## amorphous Ta18.3Nb5.1Bi3.3Ge3.3O70
r2SCAN+rVV10 results
remark: a learned potential made the glass
Cahill–Pohl κ_min at 300 K: 0.74 W/(m K)
Cahill–Pohl κ_min in the high-temperature limit: 0.79 W/(m K)
longitudinal sound velocity v_l: 3.98 km/s
transverse sound velocity v_t: 2.25 km/s

## amorphous Al21.8Ba10.1Si6.5Zr2O59.7
r2SCAN+rVV10 results
remark: a learned potential made the glass
Cahill–Pohl κ_min at 300 K: 0.88 W/(m K)
Cahill–Pohl κ_min in the high-temperature limit: 0.97 W/(m K)
longitudinal sound velocity v_l: 5.00 km/s
transverse sound velocity v_t: 2.71 km/s

## amorphous Hf66Si21Al13 oxynitride with 10% N
r2SCAN+rVV10 results
remark: a learned potential made the glass
harmonic lattice specific heat C_V at 100 K: 0.127 kJ/(kg K)
harmonic lattice specific heat C_V at 150 K: 0.193 kJ/(kg K)
harmonic lattice specific heat C_V at 200 K: 0.246 kJ/(kg K)
harmonic lattice specific heat C_V at 250 K: 0.288 kJ/(kg K)
harmonic lattice specific heat C_V at 300 K: 0.320 kJ/(kg K)
harmonic lattice specific heat C_V at 400 K: 0.364 kJ/(kg K)

## amorphous Al25Hf7.3La6.2O61.5
r2SCAN+rVV10 results
remark: a learned potential made the glass
harmonic lattice specific heat C_V at 500 K: 0.561 kJ/(kg K)
harmonic lattice specific heat C_V at 600 K: 0.585 kJ/(kg K)

## amorphous SiB0.563N0.521 (2.576 g/cc)
r2SCAN+rVV10 results
remark: a learned potential made the glass; this method failed its lab check; its conductivities tend to be low
k_AF (T = 600 K): 1.05 W/(m K)

## amorphous Si51B31Al18 oxide
r2SCAN+rVV10 results
remark: a learned potential made the glass
harmonic lattice specific heat C_V at 500 K: 1.04 kJ/(kg K)
harmonic lattice specific heat C_V at 600 K: 1.11 kJ/(kg K)

## amorphous SiB0.5N1.833 (2.854 g/cc)
r2SCAN+rVV10 results
remark: a learned potential made the glass
Cahill–Pohl κ_min at 300 K: 1.6 W/(m K)
Cahill–Pohl κ_min in the high-temperature limit: 2.6 W/(m K)
longitudinal sound velocity v_l: 10.3 km/s
transverse sound velocity v_t: 6.02 km/s

## amorphous germanium-tellurium-selenium (23 at.% Ge, 66 at.% Te and 11 at.% Se)
r2SCAN+rVV10 results
remark: a learned potential made the glass
harmonic lattice specific heat C_V at 100 K: 0.178 kJ/(kg K)
harmonic lattice specific heat C_V at 150 K: 0.201 kJ/(kg K)
harmonic lattice specific heat C_V at 200 K: 0.212 kJ/(kg K)
harmonic lattice specific heat C_V at 250 K: 0.217 kJ/(kg K)
harmonic lattice specific heat C_V at 300 K: 0.220 kJ/(kg K)
harmonic lattice specific heat C_V at 400 K: 0.223 kJ/(kg K)